Calculated properties

crystal  space group  system  theory  remark  result
TiNbGaAl  Pmmm  +2% biaxial strain in the (100) plane  PET-OMat-S (machine-learned potential)  -  energy relative to the unstrained cell 5.108 meV/atom; mean in-plane stress, positive in tension 2.215 GPa
pyrite-type GeN$_2$  -  under biaxial strain of +1.5% in the (001) plane, other dimensions fixed  r²SCAN  -  energy relative to the unstrained cell 7.785 meV/atom; mean in-plane stress, positive in tension 9.315 GPa
L12 Ni$_3$Fe  No. 221  under uniaxial strain of -1% in the [110] direction  EAM (force field)  -  energy relative to the unstrained cell 0.683 meV/atom; uniaxial stress, positive in tension -2.028 GPa
rhombohedral perovskite LaAlO$_3$  -  under uniaxial strain of +2.4% in the [1-100] direction  r²SCAN  -  energy relative to the unstrained cell 5.872 meV/atom; uniaxial stress, positive in tension 7.288 GPa
BaHBrCl  No. 6  -1% isotropic strain within the (001) plane  GGA-PBEsol  -  energy relative to the unstrained cell 0.733 meV/atom; mean in-plane stress, positive in tension -0.447 GPa
MgZnO$_2$  No. 31  +1.6% isotropic strain within the (001) plane  MACE-MPA-0 (machine-learned potential)  -  energy relative to the unstrained cell 2.705 meV/atom; mean in-plane stress, positive in tension 2.099 GPa
TeSe$_2$  No. 5  under uniaxial strain of +0.8% in the [010] direction  rVV10  doubtful: it relaxed to a cell whose proportions differ from the given one's by over 8%  energy relative to the unstrained cell 0.151 meV/atom; uniaxial stress, positive in tension 0.186 GPa
Nb$_2$MoCo  No. 123  under uniaxial strain of +2.4% in the [001] direction  SevenNet-l3i5 (machine-learned potential)  -  energy relative to the unstrained cell 1.903 meV/atom; uniaxial stress, positive in tension 1.528 GPa
Sc2CS  R3m  +1% biaxial strain in the (0001) plane  GGA-PBEsol  -  energy relative to the unstrained cell 2.536 meV/atom; mean in-plane stress, positive in tension 2.958 GPa
LaYMo2N6  Pm  +1.2% uniaxial strain along [001]  r²SCAN  -  energy relative to the unstrained cell 0.772 meV/atom; uniaxial stress, positive in tension 1.268 GPa
In$_4$Co$_4$BiSb$_3$  No. 215  under uniaxial strain of +2% in the [110] direction  PET-OMat-S (machine-learned potential)  -  energy relative to the unstrained cell 2.140 meV/atom; uniaxial stress, positive in tension 1.686 GPa
InGa2P3  Cmc21  +2.4% biaxial strain in the (100) plane  GGA-PBEsol  -  energy relative to the unstrained cell 12.58 meV/atom; mean in-plane stress, positive in tension 3.772 GPa
PtSnSeS2  C2/m  -0.75% biaxial strain in the (010) plane  r2SCAN+rVV10  -  energy relative to the unstrained cell 0.393 meV/atom; mean in-plane stress, positive in tension -0.348 GPa
CsAuF$_6$  No. 166  -0.5% isotropic strain within the (0001) plane  r²SCAN  -  energy relative to the unstrained cell 0.122 meV/atom; mean in-plane stress, positive in tension -0.214 GPa
cinnabar HgTe  -  +2% isotropic strain within the (11-20) plane  PET-OMAD-S (machine-learned potential)  -  energy relative to the unstrained cell 3.687 meV/atom; mean in-plane stress, positive in tension 0.998 GPa
Sc$_4$PSe$_3$  No. 221  -1% isotropic strain within the (111) plane  TM  -  energy relative to the unstrained cell 1.721 meV/atom; mean in-plane stress, positive in tension -1.247 GPa
post-perovskite CaSnO$_3$  -  under uniaxial strain of -1% in the [100] direction  rigid-ion Morse (force field)  -  energy relative to the unstrained cell 1.196 meV/atom; uniaxial stress, positive in tension -3.159 GPa
Ag2ZnSnTe4  I-4  +2.25% biaxial strain in the (001) plane, other dimensions held  r2SCAN+SOC  -  energy relative to the unstrained cell 8.854 meV/atom; mean in-plane stress, positive in tension 1.853 GPa
IrN$_2$  No. 14  +1.2% isotropic strain within the (010) plane  CHGNet 0.3.0 (machine-learned potential)  doubtful  energy relative to the unstrained cell 4.050 meV/atom; mean in-plane stress, positive in tension 6.515 GPa
HgZn4S5  I-4  +1.6% biaxial strain in the (001) plane, other dimensions held  SevenNet-0 (machine-learned potential)  -  energy relative to the unstrained cell 4.615 meV/atom; mean in-plane stress, positive in tension 2.074 GPa
CsRbLi$_2$Zn$_2$O$_4$  No. 21  under uniaxial strain of -1% in the [001] direction  r²SCAN  -  energy relative to the unstrained cell 0.541 meV/atom; uniaxial stress, positive in tension -1.186 GPa
Al$_2$PAs  No. 160  +2.25% isotropic strain within the (0001) plane  GGA-PBEsol  -  energy relative to the unstrained cell 11.26 meV/atom; mean in-plane stress, positive in tension 3.618 GPa
SrCaNI  P-3m1  -1.5% biaxial strain in the (0001) plane  vdW-DF-cx  -  energy relative to the unstrained cell 4.375 meV/atom; mean in-plane stress, positive in tension -1.914 GPa
ScAlN$_2$  No. 123  under biaxial strain of +2.4% in the (001) plane, other dimensions fixed  GGA-PBEsol  -  energy relative to the unstrained cell 17.68 meV/atom; mean in-plane stress, positive in tension 11.35 GPa